HSE06 predicts that Ta6VMo5C2N6 (Cm) (close pair) has a DOS near E_F (about ±0.4 eV) of 0.345 states/eV per atom.
PBEsol gives a substitutional Au atom in rhombohedral antimony (1.85% Au substitution) a DOS near E_F (about ±0.4 eV) of 0.306 states/eV per atom.
r²SCAN predicts that a neutral Sb vacancy in La5Ge2Sb (Fmmm) (32-atom cell) has a DOS near E_F (about ±0.4 eV) of 1.041 states/eV per atom.
PBEsol predicts that an Al-on-Ni substitution in Hf2TiNi2 (C2/m) (on 1 of 14 sublattice sites) has a DOS near E_F (about ±0.4 eV) of 1.058 states/eV per atom.
LDA predicts that Ir3RhAl12 (Imm2) has a DOS near E_F (about ±0.4 eV) of 0.227 states/eV per atom.
LDA gives Sn5Ge4Si (Cm) a DOS near E_F (about ±0.4 eV) of 0.083 states/eV per atom.
HSE06 gives a neutral Ni-site vacancy (11-fold site) in HfNi6Si4 (P-6m2) (33 atoms/cell) (remark: doubtful: the average over energy may be far from the value at the Fermi level itself, and can even change the other way) a DOS near E_F (about ±0.4 eV) of 0.353 states/eV per atom.
r²SCAN predicts that an Ir-on-vanadium substitution in A15 V3Pd (Pm-3n) (on 1 of 24 sublattice sites) has a DOS near E_F (about ±0.4 eV) of 1.210 states/eV per atom.
r²SCAN gives a neutral Ta-site vacancy (site 2 of 2) in Ta2WMoN4 (P2/m) (32 atoms/cell) a DOS near E_F (about ±0.4 eV) of 0.343 states/eV per atom.
r2SCAN+SOC gives a neutral Ag-site vacancy in AgCu3 (P4/mmm) (32 atoms/cell) a DOS near E_F (about ±0.4 eV) of 0.287 states/eV per atom.
BEEF-vdW predicts that a Si-on-Ge substitution in SrMg6Ge2 (P4/mmm) (on 1 of 8 sublattice sites) has a DOS near E_F (about ±0.4 eV) of 0.353 states/eV per atom.
SOGGA gives BaAl2Ge2 (I4/mmm) a DOS near E_F (about ±0.4 eV) of 0.251 states/eV per atom.